Calculations on PtPdTe$_2$Se$_2$ (010) (P2$_1$/c, #14) (16.3 Å film) with TASK yield a vacuum work function of 4.84 eV.
Calculations on a neutral Sn-on-Cu antisite (next to 10 Cu and 2 Sn) in Cu8Sn (I4/mmm) (27-atom cell, Cu-rich) with DFT-PBEsol (remark: doubtful) yield a ΔE$_f$ of 0.95 eV.
Calculations on a $\mathrm{v_{Zn}}$ (q = 0) center (site 6 of 7) in ordered Cd$_{0.125}$Zn$_{0.875}$O (P3m1, #156) (64-atom cell, from the pure elements) with DFT (LDA) (remark: doubtful: it includes the strain energy of another functional's geometry) yield a ΔE$_f$ of 5.78 eV.
With GW (G₀W₀@r2SCAN), we obtain for SrCaGa4O8 (Imm2) a calculated largest energy gap near the Fermi level of 5.221 eV and a calculated occupied-unoccupied gap of 5.221 eV.
With DFT-PBEsol, we obtain for HfIn2 (Cmmm) a B$_0$ of 96 GPa.
With rMS-RPBEl, we obtain for a (0001) thin film of CoPd (about 8 Å thick ({111} on the underlying cubic axes), with Ru for the outermost Pd) a DOS near E$_F$ (about ±0.2 eV) of 1.230 states/eV per atom, a spin polarization around the Fermi energy of 8.81 % and a highest spin magnetic moment among all atomic sites of 1.967 μ_B.
With r2SCAN+SOC, we obtain for MgYPd$_4$Sn$_2$ (10-10) (R-3m, #166) (4.0 Å film) a calculated electronic band gap of 0.00 eV.
With DFT-HSE06, we obtain for a $\mathrm{v_{Se}}$ (q = 0) center (site 4 of 6) in TaWMoSe$_6$ (Cm, #8) (27-atom cell, from the pure elements) (remark: doubtful: it includes the strain energy of another functional's geometry) a ΔE$_f$ of 2.94 eV.
With DFT-HSE06, we obtain for a $\mathrm{Cu_{Ge}}$ (q = 0) center (site 3 of 3) in Ca$_2$AuCu$_3$Ge$_4$ (P-4m2, #115) (30-atom cell) a DOS near E$_F$ (about ±0.4 eV) of 0.326 states/eV per atom.
Calculations on a $\mathrm{Bi_{Te}}$ center (site 4 of 5) in Pt$_5$S$_2$Se$_3$Te$_5$ (P3m1, #156) (1 in 15) with optB88-vdW (remark: doubtful: it includes the strain energy of another functional's geometry) yield a substitution energy E$_{sub}$ of 0.01 eV.
Calculations on CoPt$_2$Ni$_3$ (11-20) (P3m1, #156) (3.9 Å film) with DFT-PBEsol yield a mean nearest-neighbor separation of 2.401 Å, a separation of the film's two opposite outermost atomic planes of 2.672 Å and a shortest interatomic contact of 2.217 Å.
With PBEsol+DMFT, we obtain for a $\mathrm{v_{Pd}}$ (q = 0) center (next to 4 Hf and 8 Pd) in HfFePd$_6$ (P4/mmm, #123) (32-atom cell) a maximum dynamically screened moment of a d shell in the paramagnetic state of 2.964 μ_B and a max. instantaneous d moment of 3.064 μ_B.
Calculations on a (100) film of Fe2Pd3Ni (about 12 Å thick ({112} on the underlying tetragonal axes), with Co for the outermost Fe) with DFT-r2SCAN (remark: doubtful: the cell isn't fully relaxed) yield a vacuum work function of 4.41 eV.
Calculations on the (001) surface of Ti3Nb2C4 (C2/m) (6.5 Å film) with r2SCAN+SOC yield a calculated electronic band gap of 0.00 eV.
Calculations on GaAlBAs$_3$ (010) (Cm, #8) (9.4 Å film) with DFT-PBEsol yield a surface energy of 0.73 J m⁻².
With DFT-HSE06, we obtain for a $\mathrm{La_{Y}}$ center in YScCu$_2$O$_2$Se$_2$ (P4mm, #99) (1 in 4) a substitution energy E$_{sub}$ of 0.19 eV.